Computed values

According to r2SCAN, UTaB4 (P6/mmm, #191) has a Drude plasma energy ħΩ_p of 3.57 eV, an RMS Fermi velocity of 3.78 ×10⁵ m/s, a resistivity–mean free path product (ρλ) of 17.0 ×10⁻¹⁶ Ω m², a minimum plasma frequency of 2.50 eV, a Drude plasma energy (maximum over directions) of 4.00 eV and a resistivity × MFP along the best axis of 13.5 ×10⁻¹⁶ Ω m².

At the r2SCAN level, A15 V3Co shows a Drude plasma energy ħΩ_p of 3.56 eV, an RMS Fermi velocity of 3.52 ×10⁵ m/s and a resistivity–mean free path product (ρλ) of 14.0 ×10⁻¹⁶ Ω m².

At the r2SCAN level, ScHf2Sb (Cmcm, #63) shows a Drude plasma energy ħΩ_p of 2.66 eV, an RMS Fermi velocity of 2.89 ×10⁵ m/s, a resistivity–mean free path product (ρλ) of 21.3 ×10⁻¹⁶ Ω m², a minimum plasma frequency of 2.10 eV, a Drude plasma energy (maximum over directions) of 3.17 eV and a resistivity × MFP along the best axis of 15.3 ×10⁻¹⁶ Ω m².

At the r2SCAN level, Tb2Fe2Si2C (C2/m, #12) shows a Drude plasma energy ħΩ_p of 1.49 eV, an RMS Fermi velocity of 2.07 ×10⁵ m/s, a resistivity–mean free path product (ρλ) of 49.9 ×10⁻¹⁶ Ω m², a minimum plasma frequency of 1.22 eV, a Drude plasma energy (maximum over directions) of 1.67 eV and a resistivity × MFP along the best axis of 39.3 ×10⁻¹⁶ Ω m².

At the r2SCAN level, TbPtAl (Pnma, #62) shows a Drude plasma energy ħΩ_p of 3.50 eV, an RMS Fermi velocity of 4.43 ×10⁵ m/s, a resistivity–mean free path product (ρλ) of 20.0 ×10⁻¹⁶ Ω m², a minimum plasma frequency of 2.79 eV, a Drude plasma energy (maximum over directions) of 3.84 eV and a resistivity × MFP along the best axis of 17.3 ×10⁻¹⁶ Ω m².

According to r2SCAN, PdPtAgZn (P4mm, #99) has a Drude plasma energy ħΩ_p of 7.12 eV, an RMS Fermi velocity of 10.2 ×10⁵ m/s, a resistivity–mean free path product (ρλ) of 10.3 ×10⁻¹⁶ Ω m², a minimum plasma frequency of 7.00 eV, a Drude plasma energy (maximum over directions) of 7.35 eV and a resistivity × MFP along the best axis of 10.2 ×10⁻¹⁶ Ω m².

According to r2SCAN, NiGeAs4 (P21/c, #14) has a Drude plasma energy ħΩ_p of 2.87 eV, an RMS Fermi velocity of 4.75 ×10⁵ m/s, a resistivity–mean free path product (ρλ) of 31.2 ×10⁻¹⁶ Ω m², a minimum plasma frequency of 2.42 eV, a Drude plasma energy (maximum over directions) of 3.26 eV and a resistivity × MFP along the best axis of 25.8 ×10⁻¹⁶ Ω m².

At the r2SCAN level, MnPdPt2 (P4/mmm, #123) shows a Drude plasma energy ħΩ_p of 6.27 eV, an RMS Fermi velocity of 5.33 ×10⁵ m/s, a resistivity–mean free path product (ρλ) of 7.75 ×10⁻¹⁶ Ω m², a minimum plasma frequency of 5.84 eV, a Drude plasma energy (maximum over directions) of 6.47 eV and a resistivity × MFP along the best axis of 7.41 ×10⁻¹⁶ Ω m².

At the r2SCAN level, MnFe3P2 (Pmc21) shows a Drude plasma energy ħΩ_p of 1.85 eV, an RMS Fermi velocity of 1.64 ×10⁵ m/s, a resistivity–mean free path product (ρλ) of 26.5 ×10⁻¹⁶ Ω m², a minimum plasma frequency of 1.75 eV, a Drude plasma energy (maximum over directions) of 1.91 eV and a resistivity × MFP along the best axis of 26.0 ×10⁻¹⁶ Ω m².

At the r2SCAN level, WPt2Au (P4/mmm, #123) shows a Drude plasma energy ħΩ_p of 6.00 eV, an RMS Fermi velocity of 6.76 ×10⁵ m/s, a resistivity–mean free path product (ρλ) of 10.3 ×10⁻¹⁶ Ω m², a minimum plasma frequency of 5.55 eV, a Drude plasma energy (maximum over directions) of 6.22 eV and a resistivity × MFP along the best axis of 9.54 ×10⁻¹⁶ Ω m².

At the r2SCAN level, ScZr2Ru4Ga (R-3m, #166) shows a Drude plasma energy ħΩ_p of 4.11 eV, an RMS Fermi velocity of 4.74 ×10⁵ m/s, a resistivity–mean free path product (ρλ) of 14.8 ×10⁻¹⁶ Ω m², a minimum plasma frequency of 4.02 eV, a Drude plasma energy (maximum over directions) of 4.27 eV and a resistivity × MFP along the best axis of 13.8 ×10⁻¹⁶ Ω m².

At the r2SCAN level, Ba3AgSn3 (C2/m, #12) shows a Drude plasma energy ħΩ_p of 1.78 eV, an RMS Fermi velocity of 3.34 ×10⁵ m/s, a resistivity–mean free path product (ρλ) of 56.6 ×10⁻¹⁶ Ω m², a minimum plasma frequency of 1.17 eV, a Drude plasma energy (maximum over directions) of 2.34 eV and a resistivity × MFP along the best axis of 38.0 ×10⁻¹⁶ Ω m².

According to r2SCAN, W2CoPt8 (C2/m, #12) has a Drude plasma energy ħΩ_p of 3.36 eV, an RMS Fermi velocity of 2.98 ×10⁵ m/s, a resistivity–mean free path product (ρλ) of 14.2 ×10⁻¹⁶ Ω m², a minimum plasma frequency of 2.84 eV, a Drude plasma energy (maximum over directions) of 3.81 eV and a resistivity × MFP along the best axis of 11.3 ×10⁻¹⁶ Ω m².

According to r2SCAN, RuPdZnAl (F-43m, #216) has a Drude plasma energy ħΩ_p of 5.74 eV, an RMS Fermi velocity of 7.35 ×10⁵ m/s and a resistivity–mean free path product (ρλ) of 11.4 ×10⁻¹⁶ Ω m².

At the r2SCAN level, La2MgAu4Sn (P-3m1) shows a Drude plasma energy ħΩ_p of 3.84 eV, an RMS Fermi velocity of 3.95 ×10⁵ m/s, a resistivity–mean free path product (ρλ) of 15.5 ×10⁻¹⁶ Ω m², a minimum plasma frequency of 3.21 eV, a Drude plasma energy (maximum over directions) of 4.12 eV and a resistivity × MFP along the best axis of 14.1 ×10⁻¹⁶ Ω m².

According to r2SCAN+rVV10, Na3Pu3SnSe8 (R-3m, #166) has a Drude plasma energy ħΩ_p of 1.04 eV, an RMS Fermi velocity of 1.39 ×10⁵ m/s, a resistivity–mean free path product (ρλ) of 153 ×10⁻¹⁶ Ω m², a minimum plasma frequency of 0.39 eV, a Drude plasma energy (maximum over directions) of 1.24 eV and a resistivity × MFP along the best axis of 110 ×10⁻¹⁶ Ω m².